Calculated properties

Q: What does DFT-LDA give for monoclinic vanadium copper oxide (V<sub>4</sub>Cu<sub>5</sub>O<sub>12</sub>) (space group C2/c)?
A: The DOS within ~0.4 eV of E<sub>F</sub> is 0.542 states/eV per atom, the spin polarization P close to the Fermi level is 37.14 % and the highest spin moment of any atom is 0.686 μ_B.

Task: estimate the DFT-LDA result for trigonal strontium iron chromium oxide (SrFeCr<sub>2</sub>O<sub>8</sub>) (space group P-3m1) (uniaxial [11-20] strain of -2%).
Answer: DOS within ~0.4 eV of E<sub>F</sub> 0.265 states/eV per atom, spin polarization P close to the Fermi level -98.34 % and highest spin moment of any atom 3.487 μ_B

Task: estimate the r²SCAN result for orthorhombic cobalt vanadium germanide (Co<sub>4</sub>VGe) (space group Pmc2<sub>1</sub>) (remark: doubtful).
Answer: DOS within ~0.4 eV of E<sub>F</sub> 0.670 states/eV per atom and spin polarization P close to the Fermi level -28.75 %

Task: estimate the DFT-LDA result for SbTeSe4 (space group C2/c) (+1.5% biaxial strain in the (001) plane).
Answer: DOS within ~0.4 eV of E<sub>F</sub> 0.380 states/eV per atom

Task: estimate the HSE result for the tantalum rhenium sulfide Ta4ReS10 (space group Cm).
Answer: DOS within ~0.4 eV of E<sub>F</sub> 0.307 states/eV per atom

Task: estimate the GGA-PBEsol result for orthorhombic Mn<sub>5</sub>Ni<sub>6</sub>Al intermetallic (space group Immm).
Answer: DOS within ~0.4 eV of E<sub>F</sub> 0.789 states/eV per atom, spin polarization P close to the Fermi level -35.42 % and highest spin moment of any atom 3.402 μ_B

Task: estimate the GGA-PBEsol result for orthorhombic indium bismuth telluride (InBi<sub>2</sub>Te<sub>4</sub>) (space group Pbam).
Answer: DOS within ~0.4 eV of E<sub>F</sub> 0.360 states/eV per atom

Q: What does GGA-PBEsol give for HfTaO4 (space group P4/nmm) (at 15 GPa) (remark: doubtful: the average over energy may be far from the value at the Fermi level itself, and can even change the other way)?
A: The DOS within ~0.4 eV of E<sub>F</sub> is 0.623 states/eV per atom.

Task: estimate the AM05 result for Pd5AuCu8 (space group Amm2) (at 10 GPa).
Answer: DOS within ~0.4 eV of E<sub>F</sub> 0.433 states/eV per atom

Q: What does HSE06+D3(BJ) give for monoclinic gallium antimonide (GaSb<sub>5</sub>) (space group C2/c) (under an applied pressure of 6 GPa)?
A: The DOS within ~0.4 eV of E<sub>F</sub> is 0.379 states/eV per atom.

Task: estimate the vdW-DF3-opt2 result for the zirconium niobium rhenium sulfide ZrNb2ReS8 (space group P3m1).
Answer: DOS within ~0.4 eV of E<sub>F</sub> 0.605 states/eV per atom

Q: What does AM05 give for orthorhombic barium iron oxide (Ba<sub>2</sub>Fe<sub>13</sub>O<sub>22</sub>) (space group Cmce)?
A: The DOS within ~0.4 eV of E<sub>F</sub> is 0.936 states/eV per atom, the spin polarization P close to the Fermi level is -25.40 % and the highest spin moment of any atom is 3.369 μ_B.

Q: What does AM05 give for SrScS2 (space group P4/mmm)?
A: The DOS within ~0.4 eV of E<sub>F</sub> is 0.487 states/eV per atom.

Q: What does DFT-LDA give for rhombohedral Pb<sub>4</sub>P<sub>5</sub>N<sub>3</sub> (space group R3)?
A: The DOS within ~0.4 eV of E<sub>F</sub> is 0.351 states/eV per atom.

Q: What does MS-B86bl give for orthorhombic scandium iridium chromium oxide (Sc<sub>2</sub>IrCrO<sub>8</sub>) (space group Cmmm)?
A: The DOS within ~0.4 eV of E<sub>F</sub> is 0.375 states/eV per atom, the spin polarization P close to the Fermi level is 39.97 % and the highest spin moment of any atom is 1.738 μ_B.

Task: estimate the r²SCAN+rVV10 result for TiCoRhSi (space group Cmmm).
Answer: DOS within ~0.4 eV of E<sub>F</sub> 0.600 states/eV per atom

Q: What does DFT-LDA give for TaNb6WC4 (space group P3m1)?
A: The DOS within ~0.4 eV of E<sub>F</sub> is 0.460 states/eV per atom.

Q: What does GGA-PBEsol give for rhombohedral zirconium titanium chromium nitride (Zr<sub>2</sub>Ti<sub>2</sub>Cr<sub>3</sub>N<sub>7</sub>) (space group R3m)?
A: The DOS within ~0.4 eV of E<sub>F</sub> is 0.428 states/eV per atom, the spin polarization P close to the Fermi level is 12.25 % and the highest spin moment of any atom is 2.140 μ_B.

Task: estimate the r²SCAN+SOC result for orthorhombic IrIn<sub>2</sub> intermetallic (space group Fddd) (-3% biaxial strain parallel to (001)).
Answer: DOS within ~0.4 eV of E<sub>F</sub> 0.502 states/eV per atom

Q: What does r²SCAN give for tetragonal manganese gallium germanide (Mn<sub>5</sub>Ga<sub>2</sub>Ge) (space group I-4m2) (+2% biaxial strain parallel to (001)) (remark: not the ground state)?
A: The DOS within ~0.4 eV of E<sub>F</sub> is 0.704 states/eV per atom, the highest spin moment of any atom is 3.894 μ_B, the strain energy E<sub>s</sub> is 3.150 meV per atom and the average in-plane stress (σ<sub>xx</sub> + σ<sub>yy</sub>)/2 (tensile > 0) is 1.821 GPa.

Q: What does TASK give for tetragonal Ni<sub>2</sub>Co<sub>2</sub>GeSi (space group P4/mmm) (constrained to the Ni<sub>2</sub>Pd<sub>2</sub>GeSi lattice)?
A: The DOS within ~0.4 eV of E<sub>F</sub> is 0.904 states/eV per atom, the spin polarization P close to the Fermi level is -42.58 % and the highest spin moment of any atom is 1.126 μ_B.

Task: estimate the r²SCAN result for Ni3PdPt4Pb4 (space group I4mm) (-1.5% biaxial strain in the (100) plane).
Answer: DOS within ~0.4 eV of E<sub>F</sub> 0.712 states/eV per atom, strain energy E<sub>s</sub> 2.855 meV per atom and average in-plane stress (σ<sub>xx</sub> + σ<sub>yy</sub>)/2 (tensile > 0) -1.734 GPa

Q: What does HSE give for cubic CrPt<sub>12</sub> intermetallic (space group Im-3) (remark: not the ground state)?
A: The DOS within ~0.4 eV of E<sub>F</sub> is 0.925 states/eV per atom, the spin polarization P close to the Fermi level is 18.79 % and the highest spin moment of any atom is 2.895 μ_B.

Task: estimate the GGA-PBEsol result for rhombohedral CuZn<sub>7</sub> intermetallic (space group R-3m).
Answer: DOS within ~0.4 eV of E<sub>F</sub> 0.276 states/eV per atom

Task: estimate the r²SCAN result for cubic MgMnCoPt intermetallic (space group P-43m).
Answer: DOS within ~0.4 eV of E<sub>F</sub> 0.729 states/eV per atom, spin polarization P close to the Fermi level -36.47 %, ω<sub>max</sub>(Γ) of the simulation cell 328.4 cm⁻¹, highest spin moment of any atom 3.613 μ_B and relative energy vs. F-43m ordering 26.75 meV per atom

Task: estimate the GGA-PBEsol result for tetragonal Ti<sub>10</sub>Zn<sub>8</sub>InGa intermetallic (space group I4/mmm).
Answer: DOS within ~0.4 eV of E<sub>F</sub> 0.964 states/eV per atom

Task: estimate the r²SCAN result for L12 Ni<sub>3</sub>Pt (ferromagnetic (111) planes stacked antiferromagnetically).
Answer: DOS within ~0.4 eV of E<sub>F</sub> 1.484 states/eV per atom, highest spin moment of any atom 0.593 μ_B and energy with respect to the ferromagnetically initialized state 78.86 meV per Ni atom

Q: What does r²SCAN give for Nb2MnSe4 (space group C2/m) (no spin)?
A: The DOS within ~0.4 eV of E<sub>F</sub> is 0.685 states/eV per atom.

Q: What does TPSS give for orthorhombic calcium hafnium nitride (CaHfN<sub>2</sub>) (space group Imma) (P-1 configuration)?
A: The DOS within ~0.4 eV of E<sub>F</sub> is 0.106 states/eV per atom.

Task: estimate the r²SCAN result for orthorhombic Ir<sub>2</sub>Ni<sub>12</sub>CuAg intermetallic (space group Cmmm).
Answer: DOS within ~0.4 eV of E<sub>F</sub> 1.084 states/eV per atom, spin polarization P close to the Fermi level -61.10 % and highest spin moment of any atom 0.783 μ_B

Task: estimate the r²SCAN result for orthorhombic yttrium nickel sulfide (YNiS<sub>3</sub>) (space group Pnma).
Answer: DOS within ~0.4 eV of E<sub>F</sub> 0.406 states/eV per atom

Task: estimate the WC result for tetragonal Nb<sub>2</sub>Co<sub>5</sub>NiAl<sub>4</sub> intermetallic (space group I4/mmm).
Answer: DOS within ~0.4 eV of E<sub>F</sub> 0.584 states/eV per atom